{"compound": "Au3Ag2", "space_group": "C2/m", "system": "+1.2% biaxial strain in the (001) plane", "method": "EAM (force field)", "lowest optical phonon at the zone centre (negative if imaginary) [cm⁻¹]": 65.02}